We ran DFT (PBEsol) on the (001) face of Ir₃Pt (Pmmn, #59) (10.9 Å film) and found that its calculated energy gap is 0.00 eV.

When HfZrNbN₃ (I4mm, #107) is calculated with PET-OMat-S (machine-learned potential), the softest optical mode frequency at q = 0 (negative if unstable) is 117.6 cm⁻¹.

When the (100) face of NiCu₆ (C2/m, #12) (12.6 Å film) is calculated with MS2 (remark: doubtful: the k-mesh, or the interpolation on it, may be too coarse), the electronic DOS in a window of about ±0.2 eV centered on the Fermi energy is 0.457 states/eV per atom.

When SnSi₂Ge₃ (Imm2, #44) is calculated with PET-OMat-S+D3(BJ) (machine-learned potential), the atomic volume is 23.5 A^3/atom.

We ran SevenNet-0 (machine-learned potential) on the P_{Se} defect in 1T-platinum(IV) selenide (1 in 18) (remark: doubtful: it includes the strain energy of another functional's geometry) and found that its substitutional energy is 0.28 eV.

When a substitutional vanadium impurity at the titanium site (site 2 of 3) in Ti₄Nb₃Al₉ (P4/mmm, #123) (1 in 8) is calculated with DFT (PBEsol), the unit cell dimension a is 5.575 Å, the lattice parameter c is 8.157 Å, the mean dopant-site bond length (CN = 12) is 2.786 Å and the relative change in volume per atom is -0.650 %.

We ran r²SCAN+rVV10 on TiW₂CN₂ (P6̄m2, #187) and found that its electronic DOS in a window of about ±0.4 eV centered on the Fermi energy is 0.222 states/eV per atom.

We ran DFT (PBE) on the (110) face of rock-salt indium mononitride (11.7 Å film) and found that its E_vac − EF is 4.46 eV.

We ran PET-OMAD-S (machine-learned potential) on SnPb₃Se₄ (Pm3̄m, #221) and found that its shear modulus (VRH average) is 21.85 GPa, its isotropic Young's modulus in the Voigt–Reuss–Hill (VRH) scheme is 56.93 GPa, its enthalpy of mixing ΔH_mix from the Fm3̄m end members PbSe and SnSe is 2.930 meV per atom, its νH is 0.303, its longitudinal sound speed in the polycrystalline material is 3.138 km/s and its polycrystalline shear wave velocity is 1.669 km/s.

We ran HSE06@PBE on the Vac_{Se}[0] defect (site 2 of 2) in Cd₅S₃Se₂ (Cm, #8) (30-atom cell) and found that its calculated maximum gap around the Fermi energy is 1.652 eV and its calculated energy separation between the highest filled and lowest empty states is 1.652 eV.

We ran DFT (PBEsol) on the Vac_{Sc}[0] defect (site 1 of 2) in Sc₃AlN₄ (R3̄m, #166) (32-atom cell) and found that its mean outward relaxation of the nearest neighbours around the defect is 0.115 Å and its largest atomic shift in the host crystal is 0.116 Å.

When the Vac_{S}[0] defect (site 1 of 4) in Zn₆S₄SeTe (P3m1, #156) (36-atom cell, from the pure elements) is calculated with PBE+D3(BJ) (remark: doubtful: it includes the strain energy of another functional's geometry), the energy of formation is 4.58 eV.

When the (101̄0) face of hcp aluminium (7.4 Å film) is calculated with DFT (PBE), the E_vac − EF is 4.24 eV. Experimentally, Al (fcc, Fm-3m) has a work function of 4.19 eV.

We ran r²SCAN+SOC on the (101̄0) face of HfZr₂N₃ (P3̄m1, #164) (11.1 Å film) and found that its E_vac − EF is 3.80 eV.

We ran DFT (PBE) on a neutral Si-on-Ge antisite (site 2 of 2) in Ge3SiO8 (C2/m) (36-atom cell, from the pure elements) (remark: doubtful: it includes the strain energy of another functional's geometry) and found that its energy of formation is -2.97 eV.

When the (112̄0) face of Cd₂HgS₂Se (P3m1, #156) (4.3 Å film) is calculated with HSE06@PBE, the calculated energy gap is 2.52 eV.

When the (100) face of CoNiGeSi (P2₁, #4) (9.0 Å film) is calculated with DFT (PBEsol), the E_vac − EF is 4.63 eV.

When Fe₃Sn (P6₃/mmc, #194) is calculated with r2SCAN meta-GGA, the electronic DOS in a window of about ±0.2 eV centered on the Fermi energy is 0.544 states/eV per atom, the DOS spin polarization near EF is -27.64 % and the largest on-site spin moment is 2.636 μ_B. Experimentally, it has an ordered moment of 2.27 μB (D0_19, for Fe, 77 K).

We ran MACE-MPA-0 (machine-learned potential) on KTiZrSnO₆ (Cm, #8) and found that its atomic volume is 21.0 A^3/atom.

When the (111) face of face-centered cubic copper (8.4 Å film) is calculated with r2SCAN meta-GGA, the electronic DOS in a window of about ±0.2 eV centered on the Fermi energy is 0.328 states/eV per atom.

We ran SevenNet-l3i5 (machine-learned potential) on the (100) face of Sr₂ZrTiO₆ (I4/m, #87) (11.2 Å film) and found that its γ_surf is 0.92 J/m².

We ran r²SCAN+D3(BJ)-ATM on SbI₃ClF₇ (P1, #1) and found that its calculated energy gap is 2.05 eV.

We ran AM05 on Ba₃N (P3̄1m, #162) and found that its electronic DOS in a window of about ±0.4 eV centered on the Fermi energy is 0.630 states/eV per atom.

We ran PW91 on the Ga_{Si} defect in beta-trisilicon tetranitride (P6₃/m, #176) (1 in 12) (remark: doubtful: it includes the strain energy of another functional's geometry) and found that its substitutional energy is 3.36 eV.